Simulation summary

HSE06 on r²SCAN geometries predicts that InAs:Be (F-43m, N_Be = 5.6×10²⁰ cm⁻³, 3.12% of In sites) (periodic impurity array (q = 0), undoped r2SCAN+rVV10 latt. params., w/o SOC) (remark: this method missed its lab check) has a computed change in Eg on adding as many holes to the undoped host in jellium of -0.008 eV, an absorption-edge blueshift for the pristine host with as many holes and a uniform compensating background of 0.382 eV, an optical effective mass of the undoped host with the same number of holes in a jellium background of 0.449 m0 and an unscreened Drude plasma frequency of the pure host with equivalent jellium-compensated hole doping of 1.31 eV.
r2SCAN meta-GGA gives crystalline silicon (Fd-3m) with 2.3×10²⁰ cm⁻³ of bismuth impurities occupying 0.463% of the lattice sites (neutral dopants arranged periodically, fixed undoped r2SCAN cell, without spin-orbit interaction) (remark: the same calculation in HSE06 missed its lab check) a computed electron-induced band gap change in the pristine host (jellium model, equal carrier density) of -0.002 eV, an optical mass m_opt with the donors replaced by host atoms and jellium at the same free-electron count of 0.308 m0 and a Drude plasma frequency of the pristine host with the same electron concentration and a uniform compensating background of 1.01 eV.
r2SCAN meta-GGA predicts that the Ia-3 phase of In2O3 in which chlorine substitutes for 4.17% of the oxygen atoms (1.9×10²¹ dopants per cm³) (neutral dopants arranged periodically, fixed undoped r2SCAN cell, without spin-orbit interaction) (remark: the same calculation in HSE06 missed its lab check) has a computed electron-induced band gap change in the pristine host (jellium model, equal carrier density) of -0.041 eV, an upward shift of the absorption onset energy (pristine host, same electron density, uniform neutralising background) of 1.685 eV, an optical mass m_opt with the donors replaced by host atoms and jellium at the same free-electron count of 0.462 m0 and a Drude plasma frequency of the pristine host with the same electron concentration and a uniform compensating background of 2.39 eV.
r2SCAN meta-GGA gives Sb-doped 3C-SiC (F-43m) with 3.12% of the Si sites substituted (1.5×10²¹ cm⁻³) (neutral dopants arranged periodically, fixed undoped r2SCAN cell, without spin-orbit interaction) (remark: the same calculation in HSE06 missed its lab check) a computed electron-induced band gap change in the pristine host (jellium model, equal carrier density) of -0.013 eV, an optical mass m_opt with the donors replaced by host atoms and jellium at the same free-electron count of 0.371 m0 and a Drude plasma frequency of the pristine host with the same electron concentration and a uniform compensating background of 2.37 eV.
r2SCAN meta-GGA gives GaN:Sn (P63mc, [Sn] = 1.2×10²¹ cm⁻³, 2.78% of Ga sites) (neutral dopants arranged periodically, fixed undoped r2SCAN cell, without spin-orbit interaction) (remark: the same calculation in HSE06 missed its lab check) a computed electron-induced band gap change in the pristine host (jellium model, equal carrier density) of -0.023 eV, an upward shift of the absorption onset energy (pristine host, same electron density, uniform neutralising background) of 1.509 eV, an optical mass m_opt with the donors replaced by host atoms and jellium at the same free-electron count of 0.462 m0 and a Drude plasma frequency of the pristine host with the same electron concentration and a uniform compensating background of 1.91 eV.
r2SCAN meta-GGA gives InP:Cd (F-43m, N_Cd = 3.1×10²⁰ cm⁻³, 1.56% of In sites) (periodic impurity array (q = 0), undoped r2SCAN+rVV10 latt. params., w/o SOC) (remark: the same calculation in HSE06 missed its lab check) a computed change in Eg on adding as many holes to the undoped host in jellium of 0.006 eV, an absorption-edge blueshift for the pristine host with as many holes and a uniform compensating background of 0.219 eV, an optical effective mass of the undoped host with the same number of holes in a jellium background of 0.497 m0 and an unscreened Drude plasma frequency of the pure host with equivalent jellium-compensated hole doping of 0.922 eV.
HSE06 on r²SCAN geometries gives Ge (Fd-3m) with Bi on 0.781% of the Ge sites (3.4×10²⁰ cm⁻³) (periodic array of neutral dopants, at the undoped r2SCAN lattice, no spin-orbit coupling, conduction band edge taken at L) (remark: this method missed its lab check; the band edge that is followed isn't the host's outermost in this method) a computed electron-induced band gap change in the pristine host (jellium model, equal carrier density) of -0.015 eV.
r²SCAN on r²SCAN+rVV10 geometries gives 2H-stacked MoS2 (P63/mmc) in which tantalum substitutes for 4.17% of the molybdenum atoms (impurity density 7.7×10²⁰ cm⁻³) (bulk layered host at its undoped r2SCAN+rVV10 lattice constants, regularly spaced neutral dopants, without spin-orbit effects) (remark: the same calculation in HSE06 missed its lab check) a computed change in Eg on adding as many holes to the undoped host in jellium of 0.009 eV, an optical effective mass of the undoped host with the same number of holes in a jellium background of 0.861 m0 and an unscreened Drude plasma frequency of the pure host with equivalent jellium-compensated hole doping of 1.11 eV.
r2SCAN meta-GGA predicts that GaAs:Se (F-43m, N_Se = 8.1×10²⁰ cm⁻³, 3.7% of As sites) (neutral dopants arranged periodically, fixed undoped r2SCAN cell, without spin-orbit interaction) (remark: the same calculation in HSE06 missed its lab check) has a computed electron-induced band gap change in the pristine host (jellium model, equal carrier density) of -0.005 eV.
TASK on r²SCAN+rVV10 geometries predicts that 2H-WSe2 (P63/mmc) with Nb on 12.5% of the W sites (2.0×10²¹ cm⁻³) (bulk layered crystal, periodic array of neutral dopants, at the undoped r2SCAN+rVV10 lattice, no spin-orbit coupling) (remark: the same calculation in HSE06 missed its lab check) has a computed change in Eg on adding as many holes to the undoped host in jellium of 0.008 eV.
r²SCAN on r²SCAN+rVV10 geometries predicts that 2H-stacked WS2 (P63/mmc) in which niobium substitutes for 2% of the tungsten atoms (impurity density 3.7×10²⁰ cm⁻³) (bulk layered host at its undoped r2SCAN+rVV10 lattice constants, regularly spaced neutral dopants, without spin-orbit effects) (remark: the same calculation in HSE06 missed its lab check) has a computed change in Eg on adding as many holes to the undoped host in jellium of 0.005 eV, an optical effective mass of the undoped host with the same number of holes in a jellium background of 0.713 m0 and an unscreened Drude plasma frequency of the pure host with equivalent jellium-compensated hole doping of 0.843 eV.
r²SCAN on r²SCAN+rVV10 geometries gives 2H-stacked MoSe2 (P63/mmc) in which phosphorus substitutes for 1.56% of the selenium atoms (impurity density 5.0×10²⁰ cm⁻³) (bulk layered host at its undoped r2SCAN+rVV10 lattice constants, regularly spaced neutral dopants, without spin-orbit effects) (remark: the same calculation in HSE06 missed its lab check) a computed change in Eg on adding as many holes to the undoped host in jellium of 0.007 eV.
TASK on r²SCAN geometries predicts that Bi-substituted Ge (Fd-3m, dopant site fraction 3.12%, dopant density 1.4×10²¹ cm⁻³) (non-SOC calculation, ordered array of neutral impurities, host at its undoped r2SCAN lattice constants, conduction band edge defined at L) (remark: the same calculation in HSE06 missed its lab check; the band edge that is followed isn't the host's outermost in this method) has a computed electron-induced band gap change in the pristine host (jellium model, equal carrier density) of -0.023 eV.
r2SCAN meta-GGA predicts that InGaZnO4:Si (R3m, 11.1% substitution on the Ga site, [Si] = 1.4×10²¹ cm⁻³) (crystal with separate Ga and Zn layers, neutral dopants in a periodic supercell, undoped r2SCAN lattice parameters, without SOC) (remark: the same calculation in HSE06 missed its lab check) has a computed electron-induced band gap change in the pristine host (jellium model, equal carrier density) of -0.002 eV, an upward shift of the absorption onset energy (pristine host, same electron density, uniform neutralising background) of 1.355 eV, an optical mass m_opt with the donors replaced by host atoms and jellium at the same free-electron count of 0.465 m0 and a Drude plasma frequency of the pristine host with the same electron concentration and a uniform compensating background of 2.01 eV.
LAK on r²SCAN geometries predicts that ZnO (P63mc) with Ge on 2.78% of the Zn sites (1.2×10²¹ cm⁻³) (periodic array of neutral dopants, at the undoped r2SCAN lattice, no spin-orbit coupling) (remark: the same calculation in HSE06 missed its lab check) has a computed electron-induced band gap change in the pristine host (jellium model, equal carrier density) of -0.022 eV, an upward shift of the absorption onset energy (pristine host, same electron density, uniform neutralising background) of 1.842 eV, an optical mass m_opt with the donors replaced by host atoms and jellium at the same free-electron count of 0.561 m0 and a Drude plasma frequency of the pristine host with the same electron concentration and a uniform compensating background of 2.41 eV.
LAK on r²SCAN geometries predicts that 4H-SiC (P63mc) with Al on 6.25% of the Si sites (3.0×10²¹ cm⁻³) (periodic array of neutral dopants, site beside 4 C (hexagonal), at the undoped r2SCAN lattice, site symmetry 3m, no spin-orbit coupling) (remark: the same calculation in HSE06 missed its lab check; another form is close in energy, and other methods may prefer it) has a computed change in Eg on adding as many holes to the undoped host in jellium of 0.077 eV, an optical effective mass of the undoped host with the same number of holes in a jellium background of 1.13 m0 and an unscreened Drude plasma frequency of the pure host with equivalent jellium-compensated hole doping of 1.92 eV.
HSE06 on r²SCAN geometries gives β-phase Ga2O3 (C2/m) doped on Ga sites to Ge/(Ge + Ga) = 2.5 at.% (9.5×10²⁰ Ge atoms/cm³) (charge-neutral periodic doping, site bonded to 4 oxygen atoms, cell fixed to the undoped r2SCAN lattice, dopant site symmetry m, no spin-orbit interaction) (remark: this method missed its lab check; another form is close in energy, and other methods may prefer it) a computed electron-induced band gap change in the pristine host (jellium model, equal carrier density) of -0.108 eV, an upward shift of the absorption onset energy (pristine host, same electron density, uniform neutralising background) of 0.978 eV, an optical mass m_opt with the donors replaced by host atoms and jellium at the same free-electron count of 0.404 m0 and a Drude plasma frequency of the pristine host with the same electron concentration and a uniform compensating background of 1.80 eV.
TASK on r²SCAN geometries predicts that ZnO (space group P63mc) with 2.08% Ta occupancy of the Zn sites (8.8×10²⁰ Ta atoms per cm³) (periodic doping, neutral charge state, lattice vectors held at pristine r2SCAN values, 3m symmetry at the dopant, SOC off) (remark: the same calculation in HSE06 missed its lab check) has a computed electron-induced band gap change in the pristine host (jellium model, equal carrier density) of -0.045 eV, an upward shift of the absorption onset energy (pristine host, same electron density, uniform neutralising background) of 1.059 eV, an optical mass m_opt with the donors replaced by host atoms and jellium at the same free-electron count of 0.431 m0 and a Drude plasma frequency of the pristine host with the same electron concentration and a uniform compensating background of 1.68 eV.
r2SCAN meta-GGA predicts that Ge (Fd-3m) with B on 0.781% of the Ge sites (3.4×10²⁰ cm⁻³) (periodic array of neutral dopants, at the undoped r2SCAN lattice, no spin-orbit coupling, conduction band edge taken at L) (remark: the same calculation in HSE06 missed its lab check; the band edge that is followed isn't the host's outermost in this method) has a computed change in Eg on adding as many holes to the undoped host in jellium of 0.004 eV.
TASK on r²SCAN geometries gives InGaZnO4 (R3m) with Ge on 11.1% of the In sites (1.4×10²¹ cm⁻³) (crystal with Ga and Zn in separate layers, periodic array of neutral dopants, at the undoped r2SCAN lattice, no spin-orbit coupling) (remark: the same calculation in HSE06 missed its lab check) a computed electron-induced band gap change in the pristine host (jellium model, equal carrier density) of -0.034 eV, an upward shift of the absorption onset energy (pristine host, same electron density, uniform neutralising background) of 1.243 eV, an optical mass m_opt with the donors replaced by host atoms and jellium at the same free-electron count of 0.473 m0 and a Drude plasma frequency of the pristine host with the same electron concentration and a uniform compensating background of 1.99 eV.
LAK on r²SCAN geometries predicts that InP:Si (F-43m, N_Si = 3.1×10²⁰ cm⁻³, 1.56% of P sites) (periodic impurity array (q = 0), undoped r2SCAN+rVV10 latt. params., w/o SOC) (remark: the same calculation in HSE06 missed its lab check) has a computed change in Eg on adding as many holes to the undoped host in jellium of 0.005 eV, an absorption-edge blueshift for the pristine host with as many holes and a uniform compensating background of 0.213 eV, an optical effective mass of the undoped host with the same number of holes in a jellium background of 0.539 m0 and an unscreened Drude plasma frequency of the pure host with equivalent jellium-compensated hole doping of 0.886 eV.
HSE06 on r²SCAN geometries gives In-substituted Ge (Fd-3m, dopant site fraction 3.12%, dopant density 1.4×10²¹ cm⁻³) (non-SOC calculation, ordered array of neutral impurities, host at its undoped r2SCAN lattice constants, conduction band edge defined at L) (remark: this method missed its lab check; the band edge that is followed isn't the host's outermost in this method) a computed change in Eg on adding as many holes to the undoped host in jellium of -0.017 eV.
LAK on r²SCAN geometries gives ZnO (P63mc) with Sb on 6.25% of the Zn sites (2.6×10²¹ cm⁻³) (periodic array of neutral dopants, at the undoped r2SCAN lattice, site symmetry 1, no spin-orbit coupling) (remark: the same calculation in HSE06 missed its lab check; another form is close in energy, and other methods may prefer it) a computed electron-induced band gap change in the pristine host (jellium model, equal carrier density) of -0.026 eV, an upward shift of the absorption onset energy (pristine host, same electron density, uniform neutralising background) of 1.948 eV, an optical mass m_opt with the donors replaced by host atoms and jellium at the same free-electron count of 0.579 m0 and a Drude plasma frequency of the pristine host with the same electron concentration and a uniform compensating background of 2.51 eV.
TASK on r²SCAN geometries gives P-substituted 3C-SiC (F-43m, 0.926% of the C sublattice, dopant concentration 4.5×10²⁰ cm⁻³) (neutral dopants arranged periodically, fixed undoped r2SCAN cell, without spin-orbit interaction) (remark: the same calculation in HSE06 missed its lab check) a computed electron-induced band gap change in the pristine host (jellium model, equal carrier density) of -0.014 eV, an optical mass m_opt with the donors replaced by host atoms and jellium at the same free-electron count of 0.308 m0 and a Drude plasma frequency of the pristine host with the same electron concentration and a uniform compensating background of 1.42 eV.